Calculated properties

| Formula | Space group | Method | Remark | Enthalpy of mixing ΔH_mix from the Immm end members Cs3AgF4 and Rb3AgF4 [meV per atom] |
|---|---|---|---|---|
| AgCs2F4Rb | Immm | LDA | doubtful: the cell and its end members may not have kept one structure | 16.25 |